DFT results

cubic K$_2$Pb$_2$O$_3$ (I2$_1$3, No. 199), Ga-on-Pb substitution, 1 of 8 replaced by SCAN (remark: doubtful: it includes the strain energy of another functional's geometry) => substitution energy E$_{sub}$ -0.09 eV
trigonal Ag$_3$In$_4$Sn (P3m1, No. 156), neutral N in an interstitial position, simulation box of 32 atoms by r²SCAN+SOC (remark: doubtful) => DOS within ~0.4 eV of E$_F$ 0.354 states/eV per atom
tetragonal Pt$_5$ZnAs (P4/mmm, No. 123) by r²SCAN => cell parameter a 3.923 Å, unit cell dimension c 7.123 Å
monoclinic Ba$_2$SrCaTe$_4$ (P2/m, No. 10), As-on-Te substitution (next to 3 Ba, 2 Ca and 1 Sr), 12.5% As doping by optPBE-vdW => calculated largest energy gap near the Fermi level 1.106 eV, calculated gap between the highest occupied and lowest unoccupied levels 0.000 eV
monoclinic MgZn$_2$HgSeTe$_3$ (Pm, No. 6) by GGA-PBEsol => crystal density 5.812 g/cc, average nearest-neighbour interatomic distance 2.584 Å, cell parameter a 6.147 Å, lattice parameter b 4.364 Å, unit cell dimension c 8.705 Å, ∠(a, c) of the conventional cell 90.00 °
hexagonal FePt$_3$ (P6$_3$/mmc, No. 194) by WC => DOS within ~0.4 eV of E$_F$ 1.009 states/eV per atom, largest local spin magnetic moment μ$_{spin}$ 3.222 μB; vs measured: FePt3 (phase not stated): ordered moment 3.3 μB (for Fe)
monoclinic AlB$_3$N$_2$P$_2$ (Cm, No. 8), freestanding sheet, 1 layer thick by r²SCAN+D3(BJ) (remark: doubtful) => electron affinity 3.49 eV
monoclinic Ni$_2$AuAgSn$_4$ (C2/m, No. 12), neutral Sn monovacancy (next to 1 Ag, 2 Au and 3 Ni), simulation box of 32 atoms by optB88-vdW => DOS within ~0.4 eV of E$_F$ 0.517 states/eV per atom
Zr2TiRh3 (Immm), neutral Rh interstitial, 36-atom cell, from the pure elements by HSE (remark: doubtful: it includes the strain energy of another functional's geometry) => formation enthalpy 2.50 eV
monoclinic SrMg$_{11}$Ni (C2/m, No. 12), neutral Mg-on-Ni antisite, simulation box of 52 atoms by HSE12 => DOS within ~0.4 eV of E$_F$ 0.416 states/eV per atom
tetragonal RbNaSe (P4/nmm, No. 129), (100) surface, 4.8 Å thin film by r²SCAN => γ$_{surf}$ 0.30 J m-2
orthorhombic Sr$_2$PtH$_6$ (Cmce, No. 64) by WC => calculated E$_g$^dir 1.330 eV
orthorhombic BaNiIrAs$_2$ (F222, No. 22) by PET-OMat-S (machine-learned potential) => atomic volume 21.3 A^3/atom
trigonal ZrTi$_4$NbN$_6$ (P3m1, No. 156) by r²SCAN => DOS within ~0.4 eV of E$_F$ 0.405 states/eV per atom
tetragonal SrRh$_2$Zn$_2$ (I4/mmm, No. 139), (100) surface, 8.5 Å thin film by r²SCAN => γ$_{surf}$ 1.20 J m-2
orthorhombic Nb$_{14}$WPt (Cmmm, No. 65), vanadium-on-Nb substitution (site 3 of 6), 1 of 28 replaced by HSE => substitution energy E$_{sub}$ 0.33 eV
hexagonal Ca$_2$Ni$_{12}$P$_7$ (P$\bar{6}$, No. 174), Te-on-P substitution (9-fold site), 1 of 14 replaced by r²SCAN => cell parameter a 9.065 Å, unit cell dimension c 3.686 Å, mean dopant-site bond length (CN = 9) 2.642 Å, per-atom volume change ΔV/V$_0$ 2.567 %
trigonal Ta$_7$NbN$_4$ (P3m1, No. 156), neutral Ta monovacancy (site 5 of 7), pure-element reservoirs, 48-atom supercell by MACE-MPA-0 (machine-learned potential) => formation enthalpy 2.63 eV
BaNiF4 (Cmc21), (010) surface, 7.2 Å film by r²SCAN => electron affinity 4.11 eV
LaHf2Ir2 (I4/mmm), (100) surface, 6.7 Å film by HSE => vacuum work function 3.67 eV
orthorhombic Sr$_2$CaAu (Pnma, No. 62) by optB86b-vdW => DOS within ~0.4 eV of E$_F$ 0.936 states/eV per atom
MoPtNi2 (I-4m2) by HSE => DOS within ~0.2 eV of E$_F$ 0.559 states/eV per atom, average Fermi velocity 4.134 10⁵ m/s
orthorhombic Ta$_2$NbW$_5$ (Pmm2, No. 25), neutral W monovacancy (site 2 of 3), simulation box of 32 atoms by r²SCAN => mean outward displacement of first-shell atoms from the defect site -0.007 Å, largest displacement of a host atom 0.185 Å
L12 TaIr$_3$ (Pm$\bar{3}$m, No. 221), Ag-on-Ir substitution, 1 of 24 replaced by PET-OMat-S (machine-learned potential) => substitution energy E$_{sub}$ 2.06 eV